{"formula": "Hf4FeCu3", "sg": "Pmmm", "xc": "r2SCAN meta-GGA", "distance between the nearest hafnium and iron atoms [Å]": 2.71, "distance between the nearest hafnium and copper atoms [Å]": 2.77}
{"formula": "monoclinic W₃Al₄Ge₂", "sg": "C2, #5", "xc": "r2SCAN meta-GGA", "formation enthalpy [eV/atom]": -0.09}
{"formula": "monoclinic Al₂Te₄O₁₁", "sg": "P2₁/c, #14", "xc": "r2SCAN meta-GGA", "me* [m_e]": 5.40}
{"formula": "triclinic CuI₂Br₄", "sg": "P1, #1", "xc": "HSE06 hybrid DFT", "size of the largest magnetic moment inside any copper atomic sphere [μB]": 0.44}
{"formula": "Ba2CaBi2CuF14", "sg": "C2/c", "xc": "r2SCAN+U", "average Bader volume of Ba [Å^3]": 24.7, "average Bader volume of Ca [Å^3]": 11.4, "average Bader volume of Bi [Å^3]": 16.5, "average Bader volume of Cu [Å^3]": 9.4, "average Bader volume of F [Å^3]": 14.9}
{"formula": "Mg2Ni2PtZn5", "sg": "P4/mbm", "xc": "r2SCAN meta-GGA", "unscreened Drude plasma frequency ħω_p [eV]": 4.76, "lowest unscreened intraband plasma energy over electric-field directions [eV]": 4.19, "lowest plasmon energy [eV]": 13.92, "plasmonic figure of merit −ε′/ε″ at 633 nm": 0.32, "total solar absorptance of an opaque surface [%]": 35, "luminous transmittance T_lum for a 10 nm thin film [%]": 26}
{"formula": "cubic RhInBi", "sg": "F-43m, #216", "xc": "r2SCAN meta-GGA", "PDOS(EF) of rhodium 4d orbitals per eV per atom of Rh": 0.37, "PDOS(EF) of indium 5s orbitals per eV per atom of In": 0.042, "PDOS(EF) of indium 5p orbitals per eV per atom of In": 0.28, "PDOS(EF) of bismuth 6s orbitals per eV per atom of Bi": 0.039, "PDOS(EF) of bismuth 6p orbitals per eV per atom of Bi": 0.44}
{"formula": "trigonal Rb₃AgMg₂Cl₈", "sg": "P-3m1, #164", "xc": "r2SCAN+rVV10 shifted to the HSE06 gap", "RI (long-wavelength limit)": 1.62, "high-frequency dielectric constant": 2.61, "index of refraction n for 589 nm light": 1.64, "long-wavelength birefringence": 0.026, "Δn(589 nm)": 0.028, "Vd": 48}
{"formula": "tetragonal EuMo₂Ge₂N", "sg": "P4/mmm, #123", "xc": "r2SCAN meta-GGA", "magnitude of CQ(Mo) [MHz]": 6.39, "position of the highest-frequency peak in the molybdenum NQR spectrum [MHz]": 1.91, "zz component of the Ge electric-field-gradient tensor in its principal axis system [×10²¹ V/m²]": 3.49, "(Vxx − Vyy)/Vzz at the Ge site": 0.00, "magnitude of CQ(Ge) [MHz]": 16.6, "position of the highest-frequency peak in the germanium NQR spectrum [MHz]": 2.76}
{"formula": "monoclinic ZnGeAsP", "sg": "Cc, #9", "xc": "r2SCAN meta-GGA", "elastic shear modulus [GPa]": 49.4, "Young's modulus [GPa]": 122, "Poisson's ratio": 0.24, "density [g/cm^3]": 4.79, "bulk modulus under hydrostatic loading [GPa]": 76.8, "A^U": 0.47}
{"formula": "tetragonal SrPdPtSn₂", "sg": "P4/nmm, #129", "xc": "r2SCAN meta-GGA", "unscreened Drude plasma frequency ħω_p [eV]": 5.10, "lowest unscreened intraband plasma energy over electric-field directions [eV]": 3.09, "lowest plasmon energy [eV]": 11.97, "plasmonic figure of merit −ε′/ε″ at 633 nm": 0.83, "total solar absorptance of an opaque surface [%]": 33, "luminous transmittance T_lum for a 10 nm thin film [%]": 41}
{"formula": "Co2TaS3", "sg": "P21/m", "xc": "HSE06 hybrid DFT", "theoretical band-gap energy [eV]": 0.31}
{"formula": "orthorhombic K₂CrOF₅", "sg": "Cmcm, #63", "xc": "r2SCAN+U", "dE_g/dP [meV/GPa]": 12.0, "theoretical slope of Eg versus the natural logarithm of volume [eV]": -0.27, "theoretical hydrostatic deformation potential of the lowest direct gap (dE/d ln V) [eV]": -0.27, "d ln M/d ln V": 0.05, "bulk modulus under hydrostatic loading [GPa]": 22.7}
{"formula": "monoclinic Na₂MgSiO₄", "sg": "Pc, #7", "xc": "r2SCAN shifted to the HSE06 gap", "RI (long-wavelength limit)": 1.53, "high-frequency dielectric constant": 2.35, "index of refraction n for 589 nm light": 1.55, "long-wavelength birefringence": 0.007, "Δn(589 nm)": 0.007, "Vd": 60, "measured": "Na2MgSiO4 (isometric): refractive index = 1.523 (at 589 nm)"}
{"formula": "monoclinic HfNbAu₆", "sg": "C2/m, #12", "xc": "r2SCAN meta-GGA", "Re εr at 633 nm wavelength": 0.04, "imaginary relative permittivity (2nk) at 633 nm": 17}
{"formula": "Na3NiRh3S8", "sg": "R-3m", "xc": "r2SCAN meta-GGA", "average Bader volume of Na [Å^3]": 9.3, "average Bader volume of Ni [Å^3]": 9.4, "average Bader volume of Rh [Å^3]": 14.2, "average Bader volume of S [Å^3]": 24.5}
{"formula": "monoclinic ordered Cs₂Ge₀.₅Si₀.₅S₃", "sg": "Cm, #8", "xc": "r2SCAN+rVV10 shifted to the HSE06 gap", "threshold energy for direct absorption of 1 per micrometer [eV]": 3.89, "theoretical absorption edge offset above Eg [eV]": 0.22, "threshold energy for direct absorption of 10 per micrometer [eV]": 4.54, "absorption coefficient at 589 nm from direct transitions [per μm]": 0.00, "maximum theoretical PV efficiency for a 0.5-micrometer-thick absorber (direct absorption only) [%]": 0.2}
{"formula": "monoclinic Li₃LaI₆", "sg": "C2, #5", "xc": "r2SCAN+rVV10", "energy separation between the two highest valence bands [eV]": 0.00}
{"formula": "monoclinic Ta₂Ni₃Pt₄", "sg": "C2/m, #12", "xc": "r2SCAN meta-GGA", "reflection dip wavelength λ_dip [nm]": 660, "dip reflectance [%]": 54}
{"formula": "Cs2CrBr2Cl2", "sg": "Cmce", "xc": "HSE06 hybrid DFT", "size of the largest magnetic moment inside any chromium atomic sphere [μB]": 3.48}
{"formula": "tetragonal KInCl₂", "sg": "P4/mmm, #123", "xc": "r2SCAN+rVV10", "theoretical direct gap Eg^dir [eV]": 1.75}
{"formula": "monoclinic Ti₅VC₄", "sg": "C2/m, #12", "xc": "r2SCAN meta-GGA", "Re εr at 633 nm wavelength": -1.4, "imaginary relative permittivity (2nk) at 633 nm": 17}
{"formula": "monoclinic La₂C₂Te", "sg": "C2/c, #15", "xc": "r2SCAN meta-GGA", "optical absorption per unit volume of a small spherical particle in water between 400 and 700 nm [μm²/μm³]": 19, "optical absorption per unit volume of a small spherical particle in water between 700 and 1350 nm [μm²/μm³]": 9.4}
{"formula": "monoclinic Ba₆Se₃SBr₂", "sg": "C2/m, #12", "xc": "r2SCAN+rVV10", "product of resistivity and electron mean free path along the least favourable axis [×10⁻¹⁶ Ω m²]": 36.7}